Calculated properties

amorphous InGaZnO4 of low density (5.53 g/cm³), Zn atom (with a share of the trapped electrons; neighbours O at 1.94, 2.11 and 2.11 Å; nearest metal In at 2.57 Å; 3.01 Å from the defect) at interstitial H (charge -1; as a hydroxyl; nearest metals Ga at 2.4 Å, Zn at 2.5 Å, Ga at 2.7 Å, In at 2.9 Å and Zn at 3.0 Å) | HSE06 ΔSCF on r2SCAN geometries (remark: not checked against measurements; a learned potential made the glass; metals trap two of the electrons, and in HSE06 such forms are almost never as stable as charge +1; includes a lasting rearrangement of the glass; without the cell's charged background, about 0.2 eV higher per unit of positive charge) | Zn 2p core-level binding energy shift relative to the Zn average in the defect-free film: -0.28 eV